Calculations on an atomically thin sheet of rhombohedral InSe (space group R3m) (3L) with HSE03 yield an ionization energy of 5.78 eV.
With DFT-PBE, we obtain for the (10-10) rhombohedral HfZrC<sub>2</sub> surface (space group R-3m) (3.8 Å thick layer) an electron affinity χ of 3.21 eV.
Calculations on monoclinic InGa<sub>2</sub>Al<sub>3</sub>P<sub>6</sub> (space group Cm) with GFN1-xTB (tight binding) yield a Voigt–Reuss–Hill shear modulus of 35.70 GPa, an isotropic Young's modulus in the Voigt–Reuss–Hill (VRH) scheme of 91.62 GPa, a highest Gamma-point phonon wavenumber of the calculated cell of 383.9 cm^-1, a ΔE<sub>mix</sub> vs. R3m GaAlP<sub>2</sub> and R3m InAlP<sub>2</sub> of -38.84 meV atom⁻¹, a ν (Hill average) of 0.283 and a Vickers hardness (empirical model) of 5.390 GPa.
Calculations on a neutral Al-on-Ti antisite (site 1 of 2) in Ti2TaRuAl8 (space group Amm2) (36-atom cell, from the pure elements) with DFT-PBE yield a defect formation energy of 1.81 eV.
Calculations on the (11-20) surface of Y2Sc2Si3 (space group P-6m2) (7.1 Å film) with DFT-PBE yield a workfunction of 3.35 eV.
With rigid-ion Morse (force field), we obtain for the (100) orthorhombic ZrTiO<sub>4</sub> surface (space group Pmn2<sub>1</sub>) (5.8 Å thick layer) a surface energy σ of 0.63 J/m2.
Calculations on La substituting for Y in YBr (space group P-3m1) (5.56% La) with DFT-PBEsol (remark: doubtful: the cells may differ in a second way, such as a distortion that only some of them made, so their differences needn't come from the stated change) yield an electronic DOS in a window of about ±0.4 eV centered on the Fermi energy of 0.944 states/eV per atom.
With DFT-PBE, we obtain for the (10-10) surface of Al6C3SeS2 (space group P31m) (10.4 Å film) a calculated smallest valence-to-conduction band gap at the same k-point of 1.551 eV.
Calculations on CsRb3Au7Sn2 (space group R3m) with PET-OMat-S (machine-learned potential) yield an incompressibility of 33 GPa.
Calculations on the (110) cubic AlN surface (space group Fm-3m) (8.6 Å thick layer) with HSEsol yield an electron affinity χ of 3.21 eV. Experimentally, AlN (phase not stated) has an electron affinity of 1.9 eV (clean surface, approximate).
With DFT-PBE, we obtain for substitutional lutetium on the calcium site (Lu<sub>Ca</sub>) in orthorhombic CsCaCl<sub>3</sub> (space group Cmmm) (1 in every 6, with -1.5% equibiaxial strain parallel to (110) in the ordered crystal's frame) (remark: doubtful: the moment doesn't fit the electron count, so bands are partly filled on this k-mesh) a total spin moment m<sub>s</sub> of the cell of 0.664 Bohr magnetons and a maximum local spin moment of 0.158 Bohr magnetons.
Calculations on the (100) surface of WMo (space group Cmmm) (7.9 Å film) with rev-vdW-DF2 yield a workfunction of 4.33 eV.